Calculated properties

Crystal	Space group	Theory	Remark	Result
Sc4Rh2CuAg	R-3m, No. 166	r2SCAN	metallic, and in good metals electrons carry most of the heat	K/μ 3.17; longitudinal speed of sound 5.04 km/s; shear wave velocity 2.38 km/s; mean sound speed 2.67 km/s; Debye temperature 307 K; theoretical minimum κL 0.81 W/m·K
Ru2HfIn	Fm-3m, No. 225	r2SCAN	-	occupation n_5p per In atom 2.1; In 5p-band center vs. EF (occupied states) -2.99 eV
Cs3CaZn2F9	P-3m1	r2SCAN shifted to the HSE06 gap	-	photon energy at which the direct absorption coefficient reaches 1 μm⁻¹ 7.86 eV; theoretical onset energy in excess of the band gap Eg 0.42 eV; photon energy at which the direct absorption coefficient reaches 10 μm⁻¹ 8.51 eV; direct absorption coefficient at 589 nm 0.00 per μm; photovoltaic efficiency limit of a 0.5 μm film from direct optical transitions 0.0 %
MgZr3Tc2	P4/mmm	r2SCAN	-	D(EF) 0.64 per eV per atom